Simulation summary

| formula | symmetry | method | remark | highest zone-center phonon frequency [cm-1] |
|---|---|---|---|---|
| CrAl4 | Im-3m | GAM | without LO-TO splitting | 466 |